Pd2Si (#189), (20-21)-oriented surface, outer planes as cut: Pd/Pd/Si/Pd at depths of 0.0/0.6/0.7/1.0 Å
functional: RPBE//rev-vdW-DF2
remark: not checked against measurements
WF: 4.55 eV
experiment: Pd2Si (P-62m): work function 5.1 eV

CoSi (#198), (100)-oriented surface, outer planes as cut: Si/Co/Co/Si at depths of 0.0/0.1/1.3/1.4 Å
functional: RPBE//rev-vdW-DF2
remark: not checked against measurements
WF: 4.54 eV
experiment: CoSi (P213): work function 4.87 eV (polycrystal)